- NaAuRe2O8 (sodium gold rhenium oxide) (#82), at 3 GPa: DFT (PBE) (remark: doubtful) hole effective mass m_h* harmonically averaged over directions 3.845 mₑ
- intermetallic Ti6PtPd (#123): WC density of states N(E) averaged over approximately E_F ± 0.2 eV 1.627 states/eV per atom, spin polarization P close to the Fermi level -8.44 %, largest local magnetic moment (spin contribution) 0.569 Bohr magnetons